First-principles data

Al1 Cu2 Ru1 (F-43m, #216) by TM => E_f -0.15 eV per atom